crystal & symmetry & method & remark & result \\
\hline
CmPd$_{2}$ & Fd$\bar{3}$m & optB86b-vdW & not the ground state & density of states within about 0.2 eV of the Fermi level 0.407 states/eV per atom; spin polarisation near the Fermi level 6.01 %; largest spin moment on one atom 6.709 μB \\
ZnSnBi$_{2}$ & I$\bar{4}$2d & DFT (LDA) & - & density of states within about 0.2 eV of the Fermi level 0.116 states/eV per atom; shear modulus (Hill average) 19.65 GPa; Young's modulus (Hill average) 51.29 GPa; elastic constant C11 60.91 GPa; elastic constant C12 35.60 GPa; elastic constant C13 34.73 GPa \\